Simulation summary

[r2SCAN+rVV10//rev-vdW-DF2] the reaction Zr(CH3O)(MeCp)2(CH3)(g) + 2 SiH3CH3(g) → ZrSi2(s) + MeCpH(g) + cyclo[C(CH2)CHCHCHCH](g) + 3/2 C2H4(g) + HCHO(g) + 5 H2(g), MeCpH: 1-methylcyclopentadiene (remark: this method missed its lab check, putting depositions too far uphill): electronic reaction energy = 7.05 eV, reaction free energy with each gas at 1 bar (200 °C) = 2.42 eV, reaction free energy with each gas at 1 bar (300 °C) = 1.61 eV, reaction free energy with each gas at 1 bar (400 °C) = 0.79 eV
[RPBE//rev-vdW-DF2] reaction Pt(CH3)3Cp(g) + 73/8 O2(g) → Pt(s) + 8 CO2(g) + 19/4 H2(g) + 9/4 H2O(g) (remark: this method missed its lab check, putting depositions too far uphill): electronic reaction energy = -37.02 eV, reaction free energy with each gas at 1 bar (200 °C) = -39.97 eV, reaction free energy with each gas at 1 bar (300 °C) = -40.47 eV, reaction free energy with each gas at 1 bar (400 °C) = -40.98 eV
[optB88-vdW//rev-vdW-DF2] the reaction Ir(hfac)(CO)2(g) + 7 H2O(g) → Ir(s) + CF3CHO(g) + 5 CO2(g) + 11/2 H2(g) + 3 HF(g), hfac: hexafluoroacetylacetonate (remark: this method missed its lab check, putting depositions too far uphill): electronic reaction energy = 0.43 eV, reaction free energy with each gas at 1 bar (200 °C) = -4.61 eV, reaction free energy with each gas at 1 bar (300 °C) = -5.41 eV, reaction free energy with each gas at 1 bar (400 °C) = -6.24 eV
[optB88-vdW//rev-vdW-DF2] reaction Sc(N(CH3)2)3(g) + SiH4(g) → ScSi(s) + 3 CH3NCH2(g) + 7/2 H2(g) (remark: this method missed its lab check, putting depositions too far uphill): electronic reaction energy = 2.78 eV, reaction free energy with each gas at 1 bar (200 °C) = -0.52 eV, reaction free energy with each gas at 1 bar (300 °C) = -1.10 eV, reaction free energy with each gas at 1 bar (400 °C) = -1.68 eV
[rev-vdW-DF2] reaction W(C6H6)2(g) + 12/17 (CH3)3CNH2(g) → W(s) + 42/17 chd(g) + 6/17 N2(g), chd: 1,3-cyclohexadiene (remark: this method missed its lab check, putting depositions too far uphill): electronic reaction energy = -0.27 eV, reaction free energy with each gas at 1 bar (200 °C) = -1.24 eV, reaction free energy with each gas at 1 bar (300 °C) = -1.43 eV, reaction free energy with each gas at 1 bar (400 °C) = -1.62 eV
[r2SCAN+rVV10//rev-vdW-DF2] the reaction Ni(Me-amd)2(g) + 3 chd(g) → Ni(s) + 3 C6H6(g) + 2 C2H4(g) + 4 HCN(g) + 6 H2(g), Me-amd: N,N'-dimethylacetamidinate, chd: 1,3-cyclohexadiene (remark: this method missed its lab check, putting depositions too far uphill): electronic reaction energy = 7.49 eV, reaction free energy with each gas at 1 bar (200 °C) = -1.29 eV, reaction free energy with each gas at 1 bar (300 °C) = -2.77 eV, reaction free energy with each gas at 1 bar (400 °C) = -4.26 eV
[optB88-vdW//rev-vdW-DF2] reaction Ti(N(CH3)2)3Cp(g) + 2 H2(g) + 2 SiH4(g) → TiSi2(s) + 3 HCN(g) + 8 CH4(g) (remark: this method missed its lab check, putting depositions too far uphill): electronic reaction energy = -1.45 eV, reaction free energy with each gas at 1 bar (200 °C) = -5.46 eV, reaction free energy with each gas at 1 bar (300 °C) = -6.35 eV, reaction free energy with each gas at 1 bar (400 °C) = -7.21 eV
[r2SCAN+rVV10//rev-vdW-DF2] deposition of HfSi(s) from HfCl4(g) and 3 SiH4(g), releasing 2 SiCl2(g) and 6 H2(g) (remark: this method missed its lab check, putting depositions too far uphill): electronic reaction energy = 4.08 eV, reaction free energy with each gas at 1 bar (200 °C) = 1.57 eV, reaction free energy with each gas at 1 bar (300 °C) = 1.10 eV, reaction free energy with each gas at 1 bar (400 °C) = 0.62 eV
[RPBE//rev-vdW-DF2] reaction Co(Me-amd)2(g) + 6 SiH2Cl2(g) → CoSi2(s) + 4 SiHCl3(g) + 2 C2H2(g) + 4 HCN(g) + 9 H2(g), Me-amd: N,N'-dimethylacetamidinate (remark: this method missed its lab check, putting depositions too far uphill): electronic reaction energy = 8.36 eV, reaction free energy with each gas at 1 bar (200 °C) = -0.59 eV, reaction free energy with each gas at 1 bar (300 °C) = -2.10 eV, reaction free energy with each gas at 1 bar (400 °C) = -3.64 eV
[rev-vdW-DF2] reaction 2 Mo((CH3)3CN)2(N(CH3)2)2(g) + 29/2 (CH3)2NNH2(g) → Mo2N(s) + 36 CH2NH(g) + 17 CH4(g) (remark: this method missed its lab check, putting depositions too far uphill): electronic reaction energy = 16.10 eV, reaction free energy with each gas at 1 bar (200 °C) = -15.53 eV, reaction free energy with each gas at 1 bar (300 °C) = -21.32 eV, reaction free energy with each gas at 1 bar (400 °C) = -27.03 eV
[r2SCAN+rVV10//rev-vdW-DF2] reaction Ni(iPr-dad)2(g) + 2 SiH3CH3(g) → NiSi2(s) + 2 iPr-dad(g) + C2H2(g) + 5 H2(g), iPr-dad: 1,4-diisopropyl-1,4-diazabutadiene (remark: this method missed its lab check, putting depositions too far uphill): electronic reaction energy = 3.88 eV, reaction free energy with each gas at 1 bar (200 °C) = 0.10 eV, reaction free energy with each gas at 1 bar (300 °C) = -0.57 eV, reaction free energy with each gas at 1 bar (400 °C) = -1.24 eV
[r2SCAN+rVV10//rev-vdW-DF2] reaction Rh(EtCp)(chd)(g) + 69/4 O2(g) → Rh(s) + 13 CO2(g) + 17/2 H2O(g), chd: 1,3-cyclohexadiene (remark: this method missed its lab check, putting depositions too far uphill): electronic reaction energy = -70.88 eV, reaction free energy with each gas at 1 bar (200 °C) = -72.42 eV, reaction free energy with each gas at 1 bar (300 °C) = -72.83 eV, reaction free energy with each gas at 1 bar (400 °C) = -73.25 eV
[r2SCAN+rVV10//rev-vdW-DF2] reaction 7 AlH3(N(CH3)3)(g) + 3 [CuI]3(g) → Cu9Al4(s) + 3 AlI3(g) + 7 N(CH3)3(g) + 21/2 H2(g) (remark: this method missed its lab check, putting depositions too far uphill): electronic reaction energy = -11.13 eV, reaction free energy with each gas at 1 bar (200 °C) = -17.02 eV, reaction free energy with each gas at 1 bar (300 °C) = -18.16 eV, reaction free energy with each gas at 1 bar (400 °C) = -19.31 eV
[RPBE//rev-vdW-DF2] reaction 3/2 Ti(N(CH3)2)2Cl2(g) + 5 Al(C2H5)3(g) → TiAl(s) + 3 Al(N(CH3)2)(C2H5)2(g) + Al(C2H5)2Cl(g) + 1/2 TiCl4(g) + 7/2 C2H4(g) + 7/2 C2H6(g) (remark: this method missed its lab check, putting depositions too far uphill): electronic reaction energy = 0.01 eV, reaction free energy with each gas at 1 bar (200 °C) = -2.87 eV, reaction free energy with each gas at 1 bar (300 °C) = -3.44 eV, reaction free energy with each gas at 1 bar (400 °C) = -3.99 eV
[RPBE//rev-vdW-DF2] the reaction MoCl5(g) + 11/2 SiHCl3(g) + H2(g) → MoSi2(s) + 7/2 SiCl4(g) + 15/2 HCl(g) (remark: this method missed its lab check, putting depositions too far uphill): electronic reaction energy = 1.24 eV, reaction free energy with each gas at 1 bar (200 °C) = -0.61 eV, reaction free energy with each gas at 1 bar (300 °C) = -0.97 eV, reaction free energy with each gas at 1 bar (400 °C) = -1.33 eV
[RPBE//rev-vdW-DF2] the reaction Ti(N(CH3)2)2Cl2(g) + 3/2 N2H4(g) → TiN(s) + 2 CH3NCH2(g) + 2 HCl(g) + 2 NH3(g) (remark: this method missed its lab check, putting depositions too far uphill): electronic reaction energy = 0.35 eV, reaction free energy with each gas at 1 bar (200 °C) = -2.35 eV, reaction free energy with each gas at 1 bar (300 °C) = -2.81 eV, reaction free energy with each gas at 1 bar (400 °C) = -3.28 eV
[r2SCAN+rVV10//rev-vdW-DF2] reaction Mo(PhMe)2(g) + chd(g) → Mo(s) + cyclo[CH2CH2CH2CH2CHCH](g) + 7/3 C6H6(g), chd: 1,3-cyclohexadiene (remark: this method missed its lab check, putting depositions too far uphill): electronic reaction energy = -1.61 eV, reaction free energy with each gas at 1 bar (200 °C) = -2.46 eV, reaction free energy with each gas at 1 bar (300 °C) = -2.63 eV, reaction free energy with each gas at 1 bar (400 °C) = -2.80 eV
[optB88-vdW//rev-vdW-DF2] reaction Ti(C6H6)2(g) + 1/3 Si3H8(g) → TiSi(s) + 2 C6H6(g) + 4/3 H2(g) (remark: this method missed its lab check, putting depositions too far uphill): electronic reaction energy = -1.61 eV, reaction free energy with each gas at 1 bar (200 °C) = -2.72 eV, reaction free energy with each gas at 1 bar (300 °C) = -2.94 eV, reaction free energy with each gas at 1 bar (400 °C) = -3.16 eV
[RPBE//rev-vdW-DF2] the reaction 5 Ti(C6H6)2(g) + 12 SiHCl3(g) → Ti5Si3(s) + 10 C6H6(g) + 9 SiCl4(g) + 6 H2(g) (remark: this method missed its lab check, putting depositions too far uphill): electronic reaction energy = -7.34 eV, reaction free energy with each gas at 1 bar (200 °C) = -11.40 eV, reaction free energy with each gas at 1 bar (300 °C) = -12.21 eV, reaction free energy with each gas at 1 bar (400 °C) = -13.02 eV
[rev-vdW-DF2] reaction Co(Me-amd)2(g) + 4 Zn(C2H5)2(g) → Co(s) + 4 Zn(g) + 10 C2H4(g) + 4 HCN(g) + 7 H2(g), Me-amd: N,N'-dimethylacetamidinate (remark: this method missed its lab check, putting depositions too far uphill): electronic reaction energy = 15.17 eV, reaction free energy with each gas at 1 bar (200 °C) = 0.46 eV, reaction free energy with each gas at 1 bar (300 °C) = -2.15 eV, reaction free energy with each gas at 1 bar (400 °C) = -4.75 eV
[RPBE//rev-vdW-DF2] reaction 3 Ni(tmeda)Cl2(g) + 7 AlI3(g) → Ni3Al(s) + 6 AlClI2(g) + 3 tmeda(g) + 9/2 I2(g), tmeda: tetramethylethylenediamine (remark: this method missed its lab check, putting depositions too far uphill): electronic reaction energy = 1.93 eV, reaction free energy with each gas at 1 bar (200 °C) = -1.32 eV, reaction free energy with each gas at 1 bar (300 °C) = -1.91 eV, reaction free energy with each gas at 1 bar (400 °C) = -2.51 eV
[rev-vdW-DF2] reaction 1/2 [Cu(iPr-amd)]2(g) + 1/2 [Al(N(CH3)2)3]2(g) + 1/2 H2(g) → Cu(s) + Al(N(CH3)2)2(iPr-amd)(g) + HN(CH3)2(g), iPr-amd: N,N'-diisopropylacetamidinate (remark: this method missed its lab check, putting depositions too far uphill): electronic reaction energy = -0.74 eV, reaction free energy with each gas at 1 bar (200 °C) = -1.38 eV, reaction free energy with each gas at 1 bar (300 °C) = -1.52 eV, reaction free energy with each gas at 1 bar (400 °C) = -1.66 eV
[RPBE//rev-vdW-DF2] reaction Ru(acac)3(g) + 4 Al(CH3CH(CH2)CH3)3(g) → RuAl(s) + 3 Al(CH3CH(CH2)CH3)2(acac)(g) + 6 CH3C(CH2)CH3(g) + 3 H2(g), acac: acetylacetonate (remark: this method missed its lab check, putting depositions too far uphill): electronic reaction energy = -5.02 eV, reaction free energy with each gas at 1 bar (200 °C) = -10.60 eV, reaction free energy with each gas at 1 bar (300 °C) = -11.59 eV, reaction free energy with each gas at 1 bar (400 °C) = -12.59 eV
[RPBE//rev-vdW-DF2] reaction Ti(N(CH3)2)3Cp(g) + 6 H2(g) → Ti(s) + 3 HCN(g) + 8 CH4(g) (remark: this method missed its lab check, putting depositions too far uphill): electronic reaction energy = -2.22 eV, reaction free energy with each gas at 1 bar (200 °C) = -5.24 eV, reaction free energy with each gas at 1 bar (300 °C) = -5.95 eV, reaction free energy with each gas at 1 bar (400 °C) = -6.62 eV